First-principles data

## ZnInGaO4 (#160), Ce dopant on a Ga site
HSE06 results
remark: a further charge may be stable; not checked against measurements
highest stable charge state: 1 e
lowest charge state that is stable: 0.00 e

## ordered Sc0.125Al0.875N (#8), Si dopant on a Sc site, chemically ordered alloy
r²SCAN with HSE06 band edges results
remark: a further charge may be stable; this method missed its lab check
highest stable charge state: 1 e
lowest charge state that is stable: 0.00 e

## monoclinic ZrO2, interstitial P atom
r²SCAN with HSE06 band edges results
remark: a lower state may be missing
highest stable charge state: 5 e
lowest charge state that is stable: -3 e

## CuAu-ordered GaAlAs2 (P-4m2), Mg on Al's site, an ordered alloy
DD-RSH-CAM results
remark: this method missed its lab check
highest stable charge state: 0.00 e
lowest charge state that is stable: -1 e

## cubic BN, interstitial Cu atom
DD-RSH-CAM results
remark: a lower state may be missing; this method missed its lab check
highest stable charge state: 2 e
lowest charge state that is stable: -1 e

## rhombohedral Bi2Te3 (#166), interstitial F atom
DD-RSH-CAM results
remark: a lower state may be missing; this method missed its lab check
highest stable charge state: 1 e
lowest charge state that is stable: -1 e

## ferroelectric LiTaO3 (#161), Cu dopant on a Li site
DD-RSH-CAM results
remark: the carriers may be the host's own; a charge may not be stable; a further charge may be stable; this method missed its lab check
highest stable charge state: 4 e

## 2H-MoS2, interstitial Cu atom
HSE06 results
remark: a lower state may be missing; this method missed its lab check
highest stable charge state: 1 e
lowest charge state that is stable: 0.00 e

## 3C-SiC (F-43m), K on Si's site
HSE06 results
highest stable charge state: 1 e
lowest charge state that is stable: -1 e

## rhombohedral BaTiO3, La dopant on a Ti site
r²SCAN with HSE06 band edges results
remark: a further charge may be stable; this method missed its lab check
highest stable charge state: 0.00 e
lowest charge state that is stable: -1 e

## wurtzite ZnO (P63mc), Ce on Zn's site
HSE06 results
remark: a further charge may be stable; not checked against measurements
highest stable charge state: 2 e
lowest charge state that is stable: 0.00 e

## Ga_Se in free-standing monolayer 2H-WSe2
HSE06 results
most positive stable charge state: 1 e
stable charge state, min.: -1 e

## monoclinic HfO2 (#14), interstitial C atom
r²SCAN with HSE06 band edges results
remark: a further charge may be stable; a lower state may be missing
highest stable charge state: 4 e
lowest charge state that is stable: 0.00 e

## diamond (C), substitutional P dopant
HSE06 results
remark: a further charge may be stable; this method missed its lab check
highest stable charge state: 1 e
lowest charge state that is stable: 0.00 e

## w-AlN, interstitial Ti atom
r²SCAN with HSE06 band edges results
remark: a lower state may be missing
highest stable charge state: 4 e
lowest charge state that is stable: 0.00 e

## diamond cubic Si, interstitial Ni atom
DD-RSH-CAM results
remark: a lower state may be missing; this method missed its lab check
highest stable charge state: 1 e
lowest charge state that is stable: 0.00 e

## cuprite Cu2O, Gd dopant on a Cu site
r²SCAN with HSE06 band edges results
remark: a further charge may be stable
highest stable charge state: 2 e
lowest charge state that is stable: 1 e

## rhombohedral GeTe, Cu dopant on a Ge site
HSE06 results
remark: this method missed its lab check
highest stable charge state: 0.00 e
lowest charge state that is stable: -1 e

## α-TeO2 (P41212), Sn on Te's site
DD-RSH-CAM results
remark: a further charge may be stable
highest stable charge state: 0.00 e
lowest charge state that is stable: -2 e

## alpha-AlF3, H dopant on a F site
DD-RSH-CAM results
highest stable charge state: 2 e
lowest charge state that is stable: 0.00 e

## cubic SrTiO3 (Pm-3m), interstitial F
r²SCAN with HSE06 band edges results
remark: a lower state may be missing
highest stable charge state: 1 e
lowest charge state that is stable: -1 e

## hawleyite (CdS), Na dopant on a Cd site
DD-RSH-CAM results
remark: this method missed its lab check
highest stable charge state: 1 e
lowest charge state that is stable: -1 e

## MgZn7Se8 (F-43m), Zr on Mg's site, an ordered alloy
r²SCAN with HSE06 band edges results
remark: a further charge may be stable
highest stable charge state: 2 e
lowest charge state that is stable: 0.00 e

## alpha-Si3N4, Mg dopant on a Si site, 6c site, 4-fold coordinated by nitrogen, average site–N distance 1.73 Å
r²SCAN with HSE06 band edges results
remark: a further charge may be stable
highest stable charge state: 0.00 e
lowest charge state that is stable: -2 e

## alpha-GeSe (#62), interstitial Cr atom
DD-RSH-CAM results
remark: a lower state may be missing; a further charge may be stable; this method missed its lab check
highest stable charge state: 2 e
lowest charge state that is stable: 0.00 e

## wurtzite GaN, interstitial Ni atom
DD-RSH-CAM results
remark: a lower state may be missing; a further charge may be stable; this method missed its lab check
highest stable charge state: 2 e
lowest charge state that is stable: 0.00 e

## anatase TiO2 (I41/amd), interstitial Co
r²SCAN with HSE06 band edges results
remark: a lower state may be missing; a further charge may be stable
highest stable charge state: 5 e
lowest charge state that is stable: 0.00 e

## YAl3N4 (#8), W dopant on an Al site, alloy with ordered site occupancy, 2a crystallographic site with 4 adjacent nitrogen atoms, 1.96 Å away on average
DD-RSH-CAM results
highest stable charge state: 3 e
lowest charge state that is stable: -1 e

## alpha-SnO (#129), Bi dopant on a Sn site
HSE06 results
remark: this method missed its lab check
highest stable charge state: 1 e
lowest charge state that is stable: 0.00 e

## bixbyite In2O3 (#206), Ta dopant on an In site, 24d site, 6-fold O coordination, mean distance 2.19 Å
r²SCAN with HSE06 band edges results
remark: a further charge may be stable
highest stable charge state: 2 e
lowest charge state that is stable: 0.00 e

## zincblende GaP, interstitial Ta atom
DD-RSH-CAM results
remark: a lower state may be missing; a further charge may be stable; this method missed its lab check
highest stable charge state: 2 e
lowest charge state that is stable: -1 e

## ordered Ga0.125Al0.875N (#8), Ni dopant on a Ga site, chemically ordered alloy
r²SCAN with HSE06 band edges results
remark: a charge may not be stable; this method missed its lab check
highest stable charge state: 2 e